Simulation summary

When the (11-20) surface of ordered CdS₀.₂Te₀.₈ (space group R3m, rhombohedral) (4.6 Å thick film) is calculated with PBE, the ionization energy is 5.5 eV.

We ran r2SCAN on a neutral He interstitial (Heᵢ) in Ge₅C (space group P3m1, trigonal) (24-atom simulation cell) and found that its largest shift of a host atom is 0.070 Å.

We ran PBE on Hf₂ZrSnO₈ (space group Immm, orthorhombic) and found that its volume is 13 Å³ per atom.

When a sheet of 2H-MoTe2 (space group P63/mmc) (3 layers) is calculated with LDA, the cleavage energy is 0.2 J/m².

When the (100) surface of Pd₄S (tetrapalladium sulfide) (space group P-42₁c, tetragonal) (7.7 Å thick film) is calculated with PBEsol, the mean distance to the nearest neighbour is 2.268 Å, the distance between the film's outermost nuclei is 6.654 Å and the shortest distance between two atoms is 2.222 Å.

We ran PET-MAD-S 1.6 (machine-learned potential) on AgAlTe2 (space group P3m1) and found that its formation energy is -0.3 eV per atom.

When NaAgBi₂O₆ (space group R3, rhombohedral) is calculated with PW91, the formation energy is -0.8 eV per atom.

We ran TPSS on the (11-20) surface of Cd3Se2Te (space group P3m1) (6.6 Å film) and found that its calculated band gap is 1.6 eV.

When In substituting for Cu in Cu2Al3 (space group P-3m1) (1 in 12) is calculated with rVV10 (remark: doubtful: it includes the strain energy of another functional's geometry), the substitution energy is 2.5 eV.

When the (010) surface of ZrGeO₄ (zirconium orthogermanate) (space group Cmmm, orthorhombic) (16.7 Å thick film) is calculated with r2SCAN, the electron affinity is 5.9 eV.

When a sheet of AsI₃ (arsenic(III) iodide) (space group P-31m, trigonal) (3L) is calculated with PBE+D3(BJ), the mean distance to the nearest neighbour is 2.870 Å, the height between the outermost atoms is 17.04 Å and the mean spacing of the layers is 6.837 Å.

We ran PBE on the (11-20) surface of Ga₂AlPAs₂ (space group P3m1, trigonal) (4.0 Å thick film) and found that its ionization energy is 5.5 eV.